DFT results

DFT-r2SCAN gives neutral antisite iron on the tin sublattice (Fe_Sn) in FePd9Sn2 (P4/mmm) (24-atom supercell, referenced to the pure elements) a formation energy of 1.53 eV.
DFT (LDA) predicts that a neutral vacant hafnium site (Va_Hf) (site 3 of 4) in ordered HfS0.75Se0.75Te0.5 (P3m1) (36-atom supercell, referenced to the pure elements) (remark: doubtful: it includes the strain energy of another functional's geometry) has a formation energy of 4.48 eV.
DFT (LDA) gives a neutral Ru vacancy (next to 8 Al, 1 Ni and 5 Ru) in Ru3CoNi2Al6 (Amm2) (24-atom cell, from the pure elements) (remark: doubtful: it includes the strain energy of another functional's geometry) a formation energy of 1.49 eV.
optB88-vdW gives a neutral Sc-on-Sn antisite in Sc2SnAs (R-3m) (28-atom cell, from the pure elements) (remark: doubtful: it includes the strain energy of another functional's geometry) a formation energy of 2.12 eV.
DFT-PBEsol gives a neutral B vacancy in LaRh2PtB (P4/mmm) (30-atom cell, from the pure elements) a formation energy of 0.92 eV.
MACE-MPA-0 (machine-learned potential) gives a neutral Mg vacancy in Mg2Pt9Ga (P4/mmm) (24-atom cell, from the pure elements) a formation energy of 3.30 eV.
DFT-r2SCAN gives a neutral vacant sulfur site (Va_S) (next to 3 Cd and 1 Zn) in ordered Cd0.25Zn0.75S0.5Te0.5 (P3m1) (32-atom supercell, referenced to the pure elements) a formation energy of 3.44 eV.
DFT-PBEsol predicts that a neutral H interstitial in SrTeO4 (I41/a) (24-atom cell, from the pure elements) (remark: doubtful: it relaxed to a cell whose proportions differ from the given one's by over 8%) has a formation energy of -0.14 eV.
DFT-r2SCAN predicts that a neutral palladium interstitial (Pd_i) in Cs2IrPdO6 (P-3m1) (30-atom supercell, referenced to the pure elements) (remark: not the ground state) has a formation energy of 0.96 eV.
r²SCAN+SOC gives a neutral vacant hafnium site (Va_Hf) in HfZrCGe (P-6m2) (32-atom supercell, referenced to the pure elements) (remark: doubtful: it includes the strain energy of another functional's geometry) a formation energy of 4.63 eV.
PET-OMat-S (machine-learned potential) predicts that neutral antisite cobalt on the aluminum sublattice (Co_Al) in Co2AlSi (Fm-3m) (32-atom supercell, referenced to the pure elements) has a formation energy of 1.17 eV.
rVV10 predicts that a neutral vacant tantalum site (Va_Ta) (14-fold site) in Ta4Cr3 (P6/mmm) (supercell of 28 atoms, under chromium-rich conditions) (remark: doubtful: it includes the strain energy of another functional's geometry) has a formation energy of 2.59 eV.